First-principles data

compound  symmetry  theory  average distance from the W site to its 5 nearest neighbors [Å]
C5W6  C2/m, No. 12  r2SCAN meta-GGA  2.195